Simulation summary

1. Ti₆Ni₃AgAl₂ in I4mm, tetragonal: GAM (remark: doubtful: it includes the strain energy of another functional's geometry) energy of mixing from Ti3Ni2Al and Ti3Ag2Al in the P4/mmm structure 46.60 meV/atom